Computed values

We ran LAK on r2SCAN geometries on CdTe (F-43m) with Cl replacing 6.25% of the Te atoms (9.0×10²⁰ cm⁻³) (ordered neutral dopants, r2SCAN+rVV10 lattice parameters of the pristine host, spin-orbit coupling neglected) (remark: not checked against measurements) and found that its Bloch spectral weight of the unfolded band at the Fermi level EF is 58 %, its Cl contribution to the band at the Fermi level is 4.6 % and its projection of the pristine host band onto the atom the dopant replaces, at the Fermi surface is 2.8 %.

When F on N's site next to Fe on Ga's site in wurtzite GaN (P63mc) (in its lowest form at each charge) is calculated with r2SCAN (remark: not checked against measurements), the lowest principal value of the force dipole tensor at defect charge q = +2, Fermi level at the top of the valence band (positive when it dilates the crystal) is 4.2 eV, the elastic dipole tensor, middle principal component, q = +2, EF at VBM, positive if the defect expands the lattice is 11.2 eV and the maximum eigenvalue of the elastic dipole tensor Pij for q = +2 and EF = E_VBM (positive = expansive) is 11.7 eV.

We ran HSE06 on r2SCAN geometries on a Zn atom (bonded to 5 O; to 4 O without the defect; 2.67 Å from the defect) at interstitial H (charge -1; as a hydroxyl; nearest metals Ga at 2.3 Å, Ga at 2.5 Å, Ga at 2.6 Å, Zn at 2.7 Å and Ga at 2.9 Å) in amorphous Ga-Zn oxide (Ga:Zn = 5:1) (remark: such values missed their lab check; a learned potential made the glass; metals trap two of the electrons) and found that its ⁶⁷Zn NQCC (C_Q) is 21.4 MHz.

When an O vacancy with added H near the interface of orthorhombic Hf0.5Zr0.5O2(100) on amorphous SiO2 (5.9 Å into the orthorhombic Hf0.5Zr0.5O2 from interface 1) is calculated with HISS (remark: one site in one model; shallow levels aren't counted; the passivant doesn't stay bonded at the defect; a nearby site is lower; a lower state of another sort isn't counted; its depth differs with its charge), the most stable charge state for EF at the valence band maximum of orthorhombic Hf0.5Zr0.5O2 is 3 e and the most stable charge state for EF at the conduction band minimum of orthorhombic Hf0.5Zr0.5O2 is -1 e.